DFT results

According to DFT (r2SCAN), AgMnAsS3 in P4322 has an electron density-of-states effective mass of 0.99 m_e, a N_c at 300 K of 2.5e+19 per cm³, a spacing of the two lowest conduction bands in the spin channel of the CBM of 0.00 eV, an effective mass of a hole (m*_h) of 1.2 m_e, a hole density-of-states effective mass of 2.0 m_e and an effective density of states for holes at T = 300 K of 7e+19 per cm³.
According to DFT (r2SCAN), Ce2PoO6 in P-3m1 has an electron density-of-states effective mass of 31 m_e, a N_c at 300 K of 4.3e+21 per cm³, a ΔE to next CB of 0.04 eV, an effective mass of a hole (m*_h) of 3.7 m_e, a hole density-of-states effective mass of 8.0 m_e and an effective density of states for holes at T = 300 K of 5.7e+20 per cm³.
At the DFT (r2SCAN) level, gallium tantalate in I41md shows an electron density-of-states effective mass of 1.0 m_e, a N_c at 300 K of 2.7e+19 per cm³, a ΔE to next CB of 0.89 eV, an effective mass of a hole (m*_h) of 1.9 m_e, a hole density-of-states effective mass of 1.9 m_e and an effective density of states for holes at T = 300 K of 6.7e+19 per cm³.
According to r2SCAN+rVV10, CaAl2Se4 in Cccm has an electron density-of-states effective mass of 1.1 m_e, a N_c at 300 K of 2.8e+19 per cm³, a ΔE to next CB of 0.05 eV, an effective mass of a hole (m*_h) of 0.72 m_e, a hole density-of-states effective mass of 1.6 m_e and an effective density of states for holes at T = 300 K of 5e+19 per cm³.
According to r2SCAN+U, CeTa3O9 in C2/m has an electron density-of-states effective mass of 1.3 m_e, a N_c at 300 K of 3.8e+19 per cm³, a spacing of the two lowest conduction bands in the spin channel of the CBM of 0.27 eV, a hole density-of-states effective mass of 32 m_e, an effective density of states for holes at T = 300 K of 4.5e+21 per cm³ and a valence-band separation E_v1 − E_v2 within the VBM spin channel of 2.09 eV.
According to DFT (r2SCAN), PbMgHgF6 in P-31c has an electron density-of-states effective mass of 0.89 m_e, a N_c at 300 K of 2.1e+19 per cm³, a ΔE to next CB of 0.33 eV, an effective mass of a hole (m*_h) of 1.5 m_e, a hole density-of-states effective mass of 2.3 m_e and an effective density of states for holes at T = 300 K of 9e+19 per cm³.
At the r2SCAN+rVV10 level, ZnMnTe2 in R3m shows an electron density-of-states effective mass of 0.96 m_e, a N_c at 300 K of 2.4e+19 per cm³, a spacing of the two lowest conduction bands in the spin channel of the CBM of 0.14 eV, an effective mass of a hole (m*_h) of 0.69 m_e, a hole density-of-states effective mass of 1.7 m_e and an effective density of states for holes at T = 300 K of 5.7e+19 per cm³.
According to DFT (r2SCAN), KUBS4 in P21/m has an electron density-of-states effective mass of 3.4 m_e, a N_c at 300 K of 1.6e+20 per cm³, a spacing of the two lowest conduction bands in the spin channel of the CBM of 0.10 eV, an energy distance to the bottom of the conduction band of opposite spin of 0.86 eV, an effective mass of a hole (m*_h) of 8.3 m_e and a hole density-of-states effective mass of 8.3 m_e.